crystal  space group  system  theory  remark  formation energy with Fermi level in mid gap [eV]
perovskite CaHfS₃  -  point defect V_S, Wyckoff 4c, x = 0.47, y = 0.25, z = 0.62, in the chemical potential limit that most favors the defect  r²SCAN with HSE06 band edges  further charges may be stable  0.55
BaZnTe2O7  Ama2  Zn vacancy, in the growth that favours it most  r²SCAN with HSE06 band edges  -  3.08
P4ON6  Pnnm  C on N's site, site 4g at 0.1 0.14 0, in equilibrium with the phases into which the crystal would decompose  r²SCAN with HSE06 band edges  further charges may be stable  1.24
rock-salt MgS  -  point defect Li_Mg, growth conditions giving the lowest defect formation energy  r²SCAN with HSE06 band edges  further charges may be stable  -0.40
BiSiTe3  R-3  Te vacancy, in the growth that favours it most  r²SCAN+rVV10 with HSE06 band edges  further charges may be stable  1.61
delafossite CuAlO₂  R3̄m  point defect Cu_Al, growth conditions giving the lowest defect formation energy  r²SCAN with HSE06 band edges  further charges may be stable  0.20
chalcopyrite GaAlAs2  I-42d  V on Ga's site, in the growth that favours it most  r²SCAN with HSE06 band edges  -  1.22
CaCN₂  R3̄m  point defect P_N, growth conditions giving the lowest defect formation energy  r²SCAN with HSE06 band edges  further charges may be stable  2.52
Cu₂WO₄  P1̄  point defect Cl_O, 2i site at (0.49, 0.45, 0.66), under the growth conditions most favorable for the defect  r²SCAN with HSE06 band edges  -  2.04
Ba₂SiSe₄  P2₁/m  point defect Se_Si, growth conditions giving the lowest defect formation energy  r²SCAN+rVV10 with HSE06 band edges  further charges may be stable  1.22
pyrite-type GeN₂  -  point defect O_N, equilibrated with the crystal's decomposition phases  r²SCAN with HSE06 band edges  -  1.06
SnGeS3  P21/c  S vacancy, site 4e at 0.05 0.68 0.92, in the growth that favours it most  r²SCAN+rVV10 with HSE06 band edges  further charges may be stable  0.64
Zr₃SiO₈  I4̄2m  point defect Al_Si, growth conditions giving the lowest defect formation energy  r²SCAN with HSE06 band edges  -  -0.42
CaMg₂As₂  P3̄m1  point defect Mg_Ca, growth conditions giving the lowest defect formation energy  r²SCAN with HSE06 band edges  -  0.35
YZnAsO  P4/nmm  point defect Mg_Y, growth conditions giving the lowest defect formation energy  r²SCAN with HSE06 band edges  -  0.63
Mg₃TeO₆  R3̄  point defect Teᵢ, growth conditions giving the lowest defect formation energy  r²SCAN with HSE06 band edges  further charges may be stable  6.67